Computed values

Within r2SCAN, B33 ZrNi (-2.4% (001) biaxial strain) is found to have an electronic density of states near the Fermi level (within about 0.2 eV) of 0.572 states/eV per atom, an avg. Fermi velocity vF of 3.319 10⁵ m/s, an E(ε) − E(0) of 10.93 meV/atom and an average in-plane normal stress (+ tensile, − compressive) of -4.222 GPa.